Calculated properties

According to HSE06 hybrid DFT, aluminum substituting for scandium (Al_Sc) in bixbyite scandium oxide (on the Sc site with 6 O neighbours at a mean 2.12 Å, net spin 0 μB at charge 0 and 1 μB at charge -1) (remark: such energies were too low in their lab check) has a vertical photoionisation energy for electron release from charge state -1 of 1.41 eV and a vertical emission energy for recombination of a valence band hole with the defect in charge state -1 of 4.30 eV.
According to r²SCAN on HSE06 geometries, sulfur substituting for oxygen next to gallium substituting for silicon (S_O–Ga_Si) in α-quartz silica (charge 0, spin 1/2, about C1 symmetry, nucleus: O with 2 Si at 1.59 to 1.62 Å, 3.02 Å from the atom with the most spin) has a C_Q(¹⁷O) of -5.06 MHz and a ∫(ρ↑ − ρ↓) dV over the atom's Voronoi cell of 0.031 electrons.